Simulation summary

formula, symmetry, case, theory, remark, energy of formation [eV]
rhombohedral Sr₄NiO₆, "R3̄c, No. 167", "neutral missing Ni atom, 44-atom cell, from the pure elements", DFT-PBEsol, -, 6.24
infinite-layer BaCuO₂, -, "neutral missing Ba atom, 32-atom cell, from the pure elements", hybrid DFT (HSE06), doubtful: it includes the strain energy of another functional's geometry, 7.75